Simulation summary

trigonal Nb2MoAlC2 (space group #156), neutral molybdenum on the aluminum site (Mo_Al) (next to 6 Al, 3 Mo and 3 Nb), 48-atom cell by r2SCAN => mean outward shift of the defect site's first shell of neighbours -0.002 Å, largest shift of a host atom 0.173 Å
trigonal ordered SnS1.5Te0.5 (space group #156), neutral missing sulfur atom (v_S) (site 5 of 6), 48-atom cell by r2SCAN+D3(BJ) => mean outward shift of the defect site's first shell of neighbours 0.029 Å, largest shift of a host atom 0.659 Å